Computed values

1. AgAl7F24 in P-1, no. 2: r2SCAN0 calculated bandgap 4.65 eV
2. Hf2PtN in Cmcm, no. 63: r2SCAN meta-GGA total magnetic moment per atom 0.00 μB/atom
3. Ti5NbN4 in Pmmm, no. 47: r2SCAN meta-GGA bulk elastic modulus 223 GPa
4. Cu2CdO4 in I41/a, no. 88: DD-r2SCANH with spin-orbit coupling calculated bandgap 1.43 eV
5. Li6Bi8O22(O2) in P-1, no. 2: r2SCAN+rVV10 bulk elastic modulus 72 GPa
6. In5Bi2Te in Cm, no. 8: r2SCAN+rVV10 Wulff shape elongation 1.03, flatness of the minimum-surface-energy crystal shape 1.07, area fraction of the dominant facet family in the Wulff shape 17 %, average surface energy of the equilibrium crystal shape 0.47 J m-2, formation energy ΔE_f for a 5 nm crystallite 0.024 eV per atom, sphericity (Wulff construction) 0.95
7. CaSi4O9 in C2, no. 5: r2SCAN meta-GGA ρ 3.32 g/cc, energy above the lowest-energy combination of other phases 62 meV atom⁻¹, crystal binding energy relative to isolated atoms 6.36 eV per atom
8. In3AlS6 in R3: an optimally tuned hybrid (PBE-based) tuned SR EXX fraction 23.4 %, ⟨r²⟩ − ⟨r⟩² of the Wannier function used for tuning 2.52 Å²
9. Li9In2N5 in P-1: G0W0 with spin-orbit coupling calculated bandgap 2.63 eV
10. Ti47VCoGe47 in Pm: r2SCAN meta-GGA (remark: the magnetic order is undecided) largest local moment 1.21 Bohr magnetons, magnetization 0.01 T, unsigned degree of spin polarisation at E_F 9 %
11. Cs2CdGeSe4 in I-42m: HSE06+D3 ΔH_f -0.96 eV per atom
12. BaPdPt2 in C2/m, no. 12, (001) face: r2SCAN meta-GGA specific surface energy 0.85 J m-2
13. RbGeON in Ima2, Ga on Ge's site: r2SCAN, against HSE06's band edges defect acceptor level above the valence band edge 1.44 eV, ionisation energy of the defect's deepest level with respect to the closer band edge 1.44 eV
14. LaY2Co in Pnma, no. 62: r2SCAN meta-GGA ρ 5.70 g/cc, energy above the lowest-energy combination of other phases 13 meV atom⁻¹, crystal binding energy relative to isolated atoms 4.27 eV per atom, total density of states (TDOS) at E_F 0.72 per eV per atom
15. Zr3C in R-3m, no. 166: r2SCAN meta-GGA modulus of rigidity 46 GPa, E 123 GPa
16. NiSi2 in Fm-3m, (110) surface, no spin: DFT (PBEsol) specific surface energy 1.33 J m-2